Calculated properties

We ran PBEsol ΔSCF on r2SCAN geometries on a fluorine–vacancy defect pair (F_O–V_Si) in sinoite (disilicon dinitride oxide) (charge -3, atom: F with 1 Si at 1.58 Å, part of the defect) (remark: such values missed their lab check, which had only other elements) and found that its core-level F 1s binding-energy shift (relative to F on O's site at charge +1) is -4.77 eV.
When an F atom (bonded to S; one of 4 alike) of intact adsorbed SF4 on bare Si(100), with buckled dimers (p(2×2)) (coverage 0.85 per nm²) is calculated with PBEsol ΔSCF on r2SCAN+rVV10 geometries (remark: not checked against measurements; at best metastable, as a reacted form is lower), the core-level F 1s binding-energy shift (relative to F bonded to S in gaseous SF4, 1.66 Å from its heavy neighbour) is -3.14 eV.
When an F atom (bonded to C; one of 2 alike) of intact adsorbed CHF3 on clean α-Al₂O₃(0001) surface (at a coverage of 0.73/nm²) is calculated with HSE06 ΔSCF on r2SCAN+rVV10 geometries (remark: not checked against measurements), the core-level F 1s binding-energy shift (relative to F bonded to C in gaseous CHF3) is -0.16 eV.
We ran PBEsol ΔSCF on r2SCAN geometries on a fluorine–yttrium defect pair (F_O–Y_Ti) in anatase (titanium dioxide) (charge 0, atom: F with 2 Ti at 2.15 to 2.17 Å, 1 Y at 2.25 Å and 6 O at 2.67 to 2.73 Å, part of the defect) (remark: such values missed their lab check, which had only other elements) and found that its core-level F 1s binding-energy shift (relative to F on O's site at charge +1) is -0.32 eV.
When an F atom (bonded to C; one of 6 alike) of intact adsorbed hexafluoroacetylacetone (enol) on bare TiN (100) substrate (at a coverage of 0.86/nm²) is calculated with r2SCAN ΔSCF on r2SCAN+rVV10 geometries (remark: not checked against measurements; at best metastable, as a reacted form is lower), the core-level F 1s binding-energy shift (relative to F bonded to C in gaseous Hhfac, 1.34 Å from its heavy neighbour, after adding the adsorbate-free surface's work function) is -3.67 eV, the initial-state part of the F 1s shift (relative to F bonded to C in gaseous Hhfac, 1.34 Å from its heavy neighbour, after adding the adsorbate-free surface's work function) is -1.75 eV and the final-state (screening) part of the F 1s shift (relative to F bonded to C in gaseous Hhfac, 1.34 Å from its heavy neighbour, after adding the adsorbate-free surface's work function) is -1.92 eV.
We ran HSE06 ΔSCF on r2SCAN geometries on Al on Ga's site next to F on O's site in InGaZnO4 (P2/m) (Ga and Zn ordered in rows, charge +1, on the O site with 1 Ga at 1.94 Å and 3 In at 2.21 to 2.23 Å, atom: F with 1 Al at 2.04 Å and 3 In at 2.39 to 2.43 Å, part of the defect) (remark: such values missed their lab check, which had only other elements) and found that its core-level F 1s binding-energy shift (relative to F on O's site at charge +1) is -0.05 eV.
We ran r2SCAN ΔSCF on r2SCAN+rVV10 geometries on an F atom (bonded to S, and to Hf of the surface) of intact adsorbed SF6 on bare monoclinic HfO2(-111) (coverage 0.76 per nm²) (remark: not checked against measurements; less sure, as electrons probably drifted into a level that the hole pulls down) and found that its core-level F 1s binding-energy shift (relative to F bonded to S in gaseous SF6) is -0.73 eV and its final-state (screening) part of the F 1s shift (relative to F bonded to S in gaseous SF6) is -1.62 eV.
We ran PBEsol ΔSCF on r2SCAN+rVV10 geometries on an F atom (bonded to Hf, and to Si of the surface) of intact adsorbed HfF4 on dehydrated amorphous SiO₂ with strained, exposed Si sites and 1.4 free OH/nm² (at a coverage of 0.69/nm²) (remark: not checked against measurements; one small patch, and a learned potential made the glass; the surface is metastable, as it has a lower form; partly dissociated, with a bond stretched by over 18%; at best metastable, as a reacted form is lower) and found that its core-level F 1s binding-energy shift (relative to F bonded to Hf in gaseous HfF4) is 0.07 eV.
When an F atom (in a molecule with no bond to the surface; bonded to Cl; F-Cl 1.69 Å) of intact adsorbed ClF3 on Ir(111), with a quarter layer of O in fcc hollows (2×2) (coverage 0.98 per nm²) is calculated with PBEsol ΔSCF on r2SCAN+rVV10 geometries (remark: not checked against measurements; partly dissociated, with a bond stretched by over 18%; at best metastable, as a reacted form is lower; a charge-transfer final state, so the main line may lie higher), the core-level F 1s binding-energy shift (relative to F bonded to Cl in gaseous ClF3, 1.61 Å from its heavy neighbour, after adding the adsorbate-free surface's work function) is -5.72 eV.
We ran PBEsol ΔSCF on r2SCAN+rVV10 geometries on an F atom (in a molecule with no bond to the surface; bonded to Cl; F-Cl 1.67 Å) of intact adsorbed ClF3 on (0001) face of ruthenium with 25% of its hcp hollows filled by oxygen in a 2×2 superstructure (at a coverage of 0.99/nm²) (remark: not checked against measurements; partly dissociated, with a bond stretched by over 18%; at best metastable, as a reacted form is lower; a charge-transfer final state, so the main line may lie higher) and found that its core-level F 1s binding-energy shift (relative to F bonded to Cl in gaseous ClF3, 1.71 Å from its heavy neighbour, after adding the adsorbate-free surface's work function) is -3.45 eV.
When an F atom (bonded to Ge of the surface; F-surface Ge 1.77 Å) of reacted XeF2 (split into Xe (with no bond to the surface) and 2 × F (on Ge)) on p(2×2) asymmetric-dimer reconstruction of clean Ge(100) (at a coverage of 0.78/nm²) is calculated with PBEsol ΔSCF on r2SCAN+rVV10 geometries (remark: not checked against measurements; other products may be lower), the core-level F 1s binding-energy shift (relative to F bonded to Xe in gaseous XeF2) is -2.97 eV.
When an F atom (bonded to 2 Zr of the surface) of reacted F2 (split into 2 × F (on Zr)) on bare monoclinic ZrO2(-111) (coverage 0.75 per nm²) is calculated with r2SCAN ΔSCF on r2SCAN+rVV10 geometries (remark: not checked against measurements; other products may be lower), the core-level F 1s binding-energy shift (relative to F bonded to F in gaseous F2) is -7.04 eV, the initial-state part of the F 1s shift (relative to F bonded to F in gaseous F2) is -3.89 eV and the final-state (screening) part of the F 1s shift (relative to F bonded to F in gaseous F2) is -3.15 eV.
When an F atom (bonded to 2 Al and Ru of the surface) of reacted WF6 (split into F4W (on Al and Ru) and 2 × F (on Al and Ru)) on bare RuAl (110) substrate (at a coverage of 1.00/nm²) is calculated with r2SCAN ΔSCF on r2SCAN+rVV10 geometries (remark: not checked against measurements; other products may be lower), the core-level F 1s binding-energy shift (relative to F bonded to W in gaseous WF6, after adding the adsorbate-free surface's work function) is -3.97 eV, the initial-state part of the F 1s shift (relative to F bonded to W in gaseous WF6, after adding the adsorbate-free surface's work function) is -1.17 eV and the final-state (screening) part of the F 1s shift (relative to F bonded to W in gaseous WF6, after adding the adsorbate-free surface's work function) is -2.80 eV.
We ran RPBE ΔSCF on r2SCAN+rVV10 geometries on an F atom (bonded to Ti of the surface; one of 3 alike) of reacted ClF3 (split into Cl (on Ti) and 3 × F (on Ti)) on clean (001) face of TiSi₂ in the C54 structure (at a coverage of 0.64/nm²) (remark: not checked against measurements; the thin slab distorts; the surface is metastable, as it has a lower form; other products may be lower) and found that its core-level F 1s binding-energy shift (relative to F bonded to Cl in gaseous ClF3, the mean over its unlike such atoms, after adding the adsorbate-free surface's work function) is -5.67 eV.